crystal	symmetry	functional	result
AuRu2Ti3	P4/mmm, #123	r²SCAN	number of electrons in occupied 3d states per Ti atom 2.8; Ti 3d-band center vs. E_F (occupied states) -2.46 eV; number of electrons in occupied 4d states per Ru atom 7.4; Ru 4d-band center vs. E_F (occupied states) -3.09 eV; number of electrons in occupied 5d states per Au atom 9.6; Au 5d-band center vs. E_F (occupied states) -5.30 eV
TaFe9Al2	P4/mmm	r²SCAN	number of electrons in occupied 5d states per Ta atom 4.1; Ta 5d-band center vs. E_F (occupied states) -3.28 eV; number of electrons in occupied 3d states per Fe atom 6.8; Fe 3d-band center vs. E_F (occupied states) -2.70 eV; number of electrons in occupied 3p states per Al atom 2.6; Al 3p-band center vs. E_F (occupied states) -4.06 eV